DFT results

| Crystal | Case | Method | Remark | Result |
|---|---|---|---|---|
| ligand substitution [Pt(H2O)4]²⁺ + C2H7NO ⇄ [Pt(C2H7NO)(H2O)2]²⁺ + 2 H2O in aqueous medium | ligand, in any protonation state: ethanolamine | r²SCAN-D4/SMD//B3LYP-D4 with no outer waters | the same calculation in ωB97M-V/SMD missed its lab check; the method's mean absolute error on like measurements is 8.8 log units | base-10 logarithm of the binding constant K at 25 °C 19.3 |
| the aqueous equilibrium [Zn(H2O)6]²⁺ + NO2⁻ ⇌ [Zn(NO2)(H2O)4]⁺ + 2 H2O | ligand, in any protonation state: nitrite | r²SCAN-D4/SMD//B3LYP-D4 with no outer waters | the same calculation in ωB97M-V/SMD missed its lab check; the method's mean absolute error on like measurements is 8.8 log units | base-10 logarithm of the binding constant K at 25 °C 5.1 |
| [Ni(H2O)6]²⁺ + C4H4O5²⁻ = [Ni(C4H4O5)(H2O)5] + H2O (aqueous) | ligand, in any protonation state: L-malate | PBE0-D3(BJ)/SMD//B3LYP-D4 with no outer waters | the same calculation in ωB97M-V/SMD missed its lab check; the method's mean absolute error on like measurements is 8.8 log units | base-10 logarithm of the binding constant K at 25 °C 12.5 |
| the aqueous equilibrium [Ru(H2O)6]³⁺ + C2H2O2S²⁻ ⇌ [Ru(C2H2O2S)(H2O)4]⁺ + 2 H2O | ligand, in any protonation state: thioglycolate | ωB97M-V/C-PCM//B3LYP-D4 with no outer waters | the same calculation in ωB97M-V/SMD missed its lab check | base-10 logarithm of the binding constant K at 25 °C 59.2 |
| complexation equilibrium [Co(H2O)6]²⁺ + C2H2N3⁻ ⇌ [Co(C2H2N3)(H2O)5]⁺ + H2O in water | ligand, in any protonation state: 1,2,3-triazole | PBE0-D3(BJ)/SMD//B3LYP-D4 with 12 explicit outer waters | the same calculation in ωB97M-V/SMD missed its lab check; the method's mean absolute error on like measurements is 2.2 log units | base-10 logarithm of the binding constant K at 25 °C 6.9 |
| [Fe(H2O)6]³⁺(aq) + C4H5NO4²⁻(aq) ⇌ [Fe(C4H5NO4)(H2O)3]⁺(aq) + 3 H2O | ligand, in any protonation state: L-aspartate | PBE0-D3(BJ)/SMD//B3LYP-D4 with 12 explicit outer waters | the same calculation in ωB97M-V/SMD missed its lab check; the method's mean absolute error on like measurements is 2.2 log units | base-10 logarithm of the binding constant K at 25 °C 17.3 |
| reaction [Co(H2O)6]²⁺ + C2H3O3⁻ ⇌ [Co(C2H3O3)(H2O)4]⁺ + 2 H2O in aqueous solution | ligand, in any protonation state: glycolate | r²SCAN-D4/SMD//B3LYP-D4 with 12 explicit outer waters | the same calculation in ωB97M-V/SMD missed its lab check; the method's mean absolute error on like measurements is 1.9 log units | base-10 logarithm of the binding constant K at 25 °C 7.3 |
| the aqueous equilibrium [Mg(H2O)6]²⁺ + C2H4NO2⁻ ⇌ [Mg(C2H4NO2)(H2O)4]⁺ + 2 H2O | ligand, in any protonation state: glycinate | LC-ωPBE-D3(BJ)/SMD//B3LYP-D4 with no outer waters | the same calculation in ωB97M-V/SMD missed its lab check; the method's mean absolute error on like measurements is 8.8 log units | base-10 logarithm of the binding constant K at 25 °C 9.9 |
| the aqueous equilibrium [Ti(H2O)7]⁴⁺ + Cl⁻ ⇌ [TiCl(H2O)5]³⁺ + 2 H2O | - | LC-ωPBE-D3(BJ)/SMD//B3LYP-D4 with no outer waters | the same calculation in ωB97M-V/SMD missed its lab check; the method's mean absolute error on like measurements is 8.8 log units | base-10 logarithm of the binding constant K at 25 °C 17.4 |
| complexation equilibrium [Mn(H2O)6]²⁺ + H3SiO4⁻ ⇌ [Mn(H3SiO4)(H2O)5]⁺ + H2O in water | ligand, in any protonation state: silicate | LC-ωPBE-D3(BJ)/SMD//B3LYP-D4 with no outer waters | the same calculation in ωB97M-V/SMD missed its lab check; the method's mean absolute error on like measurements is 8.8 log units | base-10 logarithm of the binding constant K at 25 °C 9.5 |
| the aqueous equilibrium [Cu(CN)(H2O)3] + CN⁻ ⇌ [Cu(CN)2(H2O)2]⁻ + H2O | ligand, in any protonation state: cyanide | ωB97M-V/C-PCM//B3LYP-D4 with no outer waters | the same calculation in ωB97M-V/SMD missed its lab check | base-10 logarithm of the binding constant K at 25 °C 11.7 |
| ligand exchange in water ([Cu(H3SiO4)(H2O)5]⁺ + H3SiO4⁻ ⇄ [Cu(H3SiO4)2(H2O)4] + H2O) | ligand, in any protonation state: silicate | LC-ωPBE-D3(BJ)/SMD//B3LYP-D4 with no outer waters | the same calculation in ωB97M-V/SMD missed its lab check; the method's mean absolute error on like measurements is 8.8 log units | base-10 logarithm of the binding constant K at 25 °C 9.2 |
| reaction [Ru(H2O)6]³⁺ + CH3S⁻ ⇌ [Ru(CH3S)(H2O)5]²⁺ + H2O in aqueous solution | ligand, in any protonation state: methanethiolate | r²SCAN-D4/SMD//B3LYP-D4 with no outer waters | the same calculation in ωB97M-V/SMD missed its lab check; the method's mean absolute error on like measurements is 8.8 log units | base-10 logarithm of the binding constant K at 25 °C 39.6 |
| aqueous equilibrium [Zr(H2O)8]⁴⁺ + F⁻ ⇌ [ZrF(H2O)7]³⁺ + H2O | - | ωB97M-V/C-PCM//B3LYP-D4 with no outer waters | the same calculation in ωB97M-V/SMD missed its lab check | base-10 logarithm of the binding constant K at 25 °C 34.0 |
| the aqueous equilibrium [Pb(H2O)6]²⁺ + C2H6O7P2²⁻ ⇌ [Pb(C2H6O7P2)(H2O)3] + 3 H2O | ligand, in any protonation state: 1-hydroxyethane-1,1-diphosphonate | PBE0-D3(BJ)/SMD//B3LYP-D4 with 12 explicit outer waters | the same calculation in ωB97M-V/SMD missed its lab check; the method's mean absolute error on like measurements is 2.2 log units | base-10 logarithm of the binding constant K at 25 °C 8.1 |
| the aqueous equilibrium [Zn(C6H4O2)(H2O)4] + C6H4O2²⁻ ⇌ [Zn(C6H4O2)2(H2O)]²⁻ + 3 H2O | ligand, in any protonation state: catecholate | ωB97M-V/SMD//B3LYP-D4 with 12 explicit outer waters | this method missed its lab check; the method's mean absolute error on like measurements is 1.8 log units | base-10 logarithm of the binding constant K at 25 °C 9.9; ΔG° of reaction at 25 °C -56.6 kJ/mol |
| aqueous equilibrium [Ru(SO4)(H2O)5]⁺ + SO4²⁻ ⇌ [Ru(SO4)2(H2O)4]⁻ + H2O | ligand, in any protonation state: sulfate | ωB97M-V/C-PCM//B3LYP-D4 with no outer waters | the same calculation in ωB97M-V/SMD missed its lab check | base-10 logarithm of the binding constant K at 25 °C 23.1 |
| aqueous-phase conversion of [In(H2O)6]³⁺ to [In(C5H7O2)(H2O)4]²⁺ by uptake of C5H7O2⁻ and loss of 2 H2O | ligand, in any protonation state: acetylacetonate | r²SCAN-D4/SMD//B3LYP-D4 with no outer waters | the same calculation in ωB97M-V/SMD missed its lab check; the method's mean absolute error on like measurements is 8.8 log units; a structure keeps a stray imaginary mode | base-10 logarithm of the binding constant K at 25 °C 20.2 |
| association of the [Ni(H2O)6]²⁺ and C6H6NO6³⁻ ions in water to form [Ni(C6H6NO6)(H2O)2]⁻ with loss of 4 H2O | ligand, in any protonation state: nitrilotriacetate | PBE0-D3(BJ)/SMD//B3LYP-D4 with no outer waters | the same calculation in ωB97M-V/SMD missed its lab check; the method's mean absolute error on like measurements is 8.8 log units | base-10 logarithm of the binding constant K at 25 °C 32.6 |
| aqueous ligand substitution [FeF5(H2O)]²⁻ + F⁻ → [FeF6]³⁻ + H2O | - | PBE0-D3(BJ)/SMD//B3LYP-D4 with no outer waters | the same calculation in ωB97M-V/SMD missed its lab check; the method's mean absolute error on like measurements is 8.8 log units | base-10 logarithm of the binding constant K at 25 °C 4.9 |
| the aqueous equilibrium [In(H2O)6]³⁺ + I⁻ ⇌ [InI(H2O)5]²⁺ + H2O | - | ωB97M-V/SMD//B3LYP-D4 with 12 explicit outer waters | this method missed its lab check; the method's mean absolute error on like measurements is 1.8 log units | base-10 logarithm of the binding constant K at 25 °C 2.4; ΔG° of reaction at 25 °C -13.7 kJ/mol |
| complexation equilibrium [Ni(H2O)6]²⁺ + CN⁻ ⇌ [Ni(CN)(H2O)5]⁺ + H2O in water | ligand, in any protonation state: cyanide | ωB97M-V/SMD//B3LYP-D4 with 12 explicit outer waters | this method missed its lab check; the method's mean absolute error on like measurements is 1.8 log units | base-10 logarithm of the binding constant K at 25 °C 9.8; ΔG° of reaction at 25 °C -55.9 kJ/mol |
| the aqueous equilibrium [Cu(H2O)6]²⁺ + C6H4N3⁻ ⇌ [Cu(C6H4N3)(H2O)4]⁺ + 2 H2O | ligand, in any protonation state: benzotriazole | r²SCAN-D4/SMD//B3LYP-D4 with 12 explicit outer waters | the same calculation in ωB97M-V/SMD missed its lab check; the method's mean absolute error on like measurements is 1.9 log units | base-10 logarithm of the binding constant K at 25 °C 7.6 |
| the aqueous equilibrium [Ga(H2O)6]³⁺ + CO3²⁻ ⇌ [Ga(HCO3)(OH)(H2O)4]⁺ + H2O | ligand, in any protonation state: carbonate | ωB97M-V/SMD//B3LYP-D4 with no outer waters | this method missed its lab check; the method's mean absolute error on like measurements is 8.1 log units | base-10 logarithm of the binding constant K at 25 °C 30.6; ΔG° of reaction at 25 °C -174.5 kJ/mol |